Compound  Symmetry  Case  Theory  Result  measured
CoCu  I41/amd  -  MACE-MPA-0 (machine-learned potential)  volume 11.5 Å³/atom  -
FeCo2NiB2  Fmm2  -3% biaxial strain in the (100) plane  WC  computed band gap 0.00 eV  -
Ge5N8Si  F-43m, No. 216  -  PET-OMat-S (machine-learned potential)  volume 9.9 Å³/atom  -
zirconium  Fm-3m, No. 225  -  PBE  bulk modulus 91 GPa  Zr (P63/mmc): bulk modulus 89 GPa